| Compound | Symmetry | Theory | Computed band gap [eV] | experiment |
|---|---|---|---|---|
| platinum monosulfide (PtS) | P42/m, no. 84 | hybrid DFT (HSE06) | 1.25 | PtS (P42/mmc): optical gap 0.8 eV (300 K, direct) |
| indium tellurate (In2TeO6) | P321, no. 150 | r2SCANh | 3.04 | - |